With HSE06 (partly with r2SCAN force constants) + T-matrix and Boltzmann transport, we obtain for Co on the Sn site (Co<sub>Sn</sub>) in tetragonal rutile SnO<sub>2</sub> (uncharged defect with 1 unpaired spin, mean over directions) (remark: the same calculation in r2SCAN missed its lab check; leaves out scattering by the defect's spin or reorientation) a concentration of defects at which the phonon thermal conductivity at room temperature falls by 10% of 5.4e+19 cm^-3 and a concentration of defects at which the phonon thermal conductivity at room temperature falls by 50% of 8.9e+20 cm^-3.
Calculations on an Ar interstitial (Ar<sub>i</sub>) in rhombohedral LaAlO<sub>3</sub> with r²SCAN yield a d<sub>min</sub>(Ar–Al), q = +2 of 2.24 Å and a d<sub>min</sub>(Ar–O), q = 0 of 2.31 Å.
With r2SCAN+rVV10, we obtain for a 6-atom Mn cluster on Rh(111) (lowest form found, unreacted with the surface) (remark: this method missed its lab check; the program warned about an electronic state; the slab's magnetism may be an artefact) a −E<sub>form</sub> per atom of the adsorbed cluster, relative to isolated adatoms (positive = stable) of 0.16 eV, a single-atom removal energy, referenced to an isolated adatom on the surface of 0.26 eV, an E<sub>bind</sub> per atom, free-atom reference (positive = stable) of 3.88 eV, an E_4 + E_2 − E<sub>N</sub> (adsorbed clusters, N the total number of atoms) of 0.56 eV and an E_3 + E_3 − E<sub>N</sub> (adsorbed clusters, N the total number of atoms) of 0.37 eV.
Calculations on gas-phase ligand exchange between RuOF<sub>4</sub> and SiH<sub>2</sub>Cl<sub>2</sub> to form RuH(O)F<sub>3</sub> and SiHCl<sub>2</sub>F with ωB97M-V//ωB97X-D3(BJ) (remark: not checked against measurements) yield an enthalpic barrier at 298 K from infinitely separated reactants along the singlet reaction path of 48.7 kJ mol⁻¹.